First-principles data

At the r2SCAN+rVV10 shifted to the HSE06 gap level, TlRbS (Pnma) shows a computed onset–gap separation (E_onset − E_gap) of 0.47 eV, a direct optical absorption onset E_onset at 10 μm⁻¹ of 3.35 eV, an absorption coefficient at 589 nm from direct transitions of 0.00 per μm and a theoretical maximum power conversion efficiency of a 0.5 μm thick solar cell from direct absorption of 8.4 %. At the r2SCAN+rVV10 shifted to the HSE06 gap level, C28H20CuN6O8S2 (P-1) shows a computed onset–gap separation (E_onset − E_gap) of 0.15 eV, a direct optical absorption onset E_onset at 10 μm⁻¹ of 4.40 eV, an absorption coefficient at 589 nm from direct transitions of 0.00 per μm and a theoretical maximum power conversion efficiency of a 0.5 μm thick solar cell from direct absorption of 5.0 %. According to r2SCAN shifted to the HSE06 gap, SnPbCd2K4 (Amm2) has a computed onset–gap separation (E_onset − E_gap) of 0.30 eV, a direct optical absorption onset E_onset at 10 μm⁻¹ of 1.43 eV, an absorption coefficient at 589 nm from direct transitions of 70 per μm and a theoretical maximum power conversion efficiency of a 0.5 μm thick solar cell from direct absorption of 2.6 %. At the r2SCAN shifted to the HSE06 gap level, hexaindium heptasulfide (P2_1/m) shows a computed onset–gap separation (E_onset − E_gap) of 0.39 eV, a direct optical absorption onset E_onset at 10 μm⁻¹ of 2.48 eV, an absorption coefficient at 589 nm from direct transitions of 3.4 per μm and a theoretical maximum power conversion efficiency of a 0.5 μm thick solar cell from direct absorption of 18.2 %.